Task: estimate the r2SCAN+D3(BJ)-ATM result for K$_3$HF$_2$ [Immm].
Answer: lowest optical phonon at the zone centre (negative if imaginary) 107.3 cm⁻¹, mean electronic relative permittivity 2.150 and long-wavelength refractive index (mean over directions) 1.466

Q: What does hybrid DFT (HSE06) give for Hf$_2$CSn [R3m] (remark: doubtful: it includes the strain energy of another functional's geometry)?
A: The formation energy is -0.84 eV/atom.

Task: estimate the mBEEF result for HfScB4 [P6/mmm].
Answer: volume 9.9 Å³/atom

Q: What does PET-MAD-S 1.6 (machine-learned potential) give for cubic perovskite BaMoO$_3$ (+1.2% biaxial strain in the (001) plane)?
A: The lowest optical phonon at the zone centre (negative if imaginary) is 139.1 cm⁻¹.

Task: estimate the DFT-PBEsol result for the Y-Rh-Al compound YRh$_3$Al$_2$ [P6/mmm].
Answer: elastic constant C33 289.1 GPa, elastic constant C44 79.80 GPa, Drude plasma energy (mean over directions) 4.940 eV, Drude plasma energy (in the basal plane) 2.939 eV, Drude plasma energy (along c) 7.478 eV and resistivity times mean free path, ρλ (mean over directions) 12.18 10⁻¹⁶ Ω m²

Q: What does DFT (r2SCAN) give for Zr6In3CAs2 [Cm]?
A: The density of states within about 0.4 eV of the Fermi level is 0.463 states/eV per atom, the highest zone-centre vibration of the computed cell is 500.7 cm⁻¹ and the energy of mixing from Zr2InAs and Zr2InC in the R3m structure is 43.43 meV/atom.

Task: estimate the hybrid DFT (HSE06) result for Fr$_2$NbOF$_5$ [I4mm] (-3% uniaxial strain along [100]).
Answer: calculated band gap 6.27 eV

Task: estimate the DFT-PBEsol result for the Mo-Pt-Zn compound MoPt$_2$Zn [P4/mmm].
Answer: bulk modulus 239 GPa

Q: What does BEEF-vdW give for Al5Sb3As2 [Cm]?
A: The calculated smallest direct gap is 1.146 eV.

Task: estimate the DFT (LDA) result for B2 CoHf (remark: not the ground state).
Answer: magnetic moment 0.12 μB/atom

Task: estimate the hybrid DFT (HSE06) result for WPtS$_3$Se [Cm].
Answer: calculated band gap 0.00 eV

Q: What does DFT-PBEsol give for Mg$_2$Cd$_2$ZnSe$_5$ (magnesium cadmium zinc selenide) [Imm2]?
A: The lowest optical phonon at the zone centre (negative if imaginary) is 34.41 cm⁻¹.

Task: estimate the HSE06+BSE result for ScHfTaO$_6$ (scandium hafnium tantalum oxide) [P4$_2$nm].
Answer: binding energy of the lowest direct exciton 0.504 eV and refractive index at 589 nm with excitons 2.244

Q: What does DFT (LDA) give for the Ti-Zn-In compound Ti$_2$ZnIn [P4/mmm]?
A: The calculated band gap is 0.00 eV.

Q: What does hybrid DFT (HSE06) give for Ca$_2$CuO$_3$ (calcium copper oxide) [Immm] (+1.5% uniaxial strain along [001], other dimensions held)?
A: The lowest optical phonon at the zone centre (negative if imaginary) is 158.2 cm⁻¹.

Task: estimate the MACE-MPA-0 (machine-learned potential) result for the Ir-Sn compound IrSn$_2$ [Fm-3m].
Answer: highest zone-centre vibration of the computed cell 150.6 cm⁻¹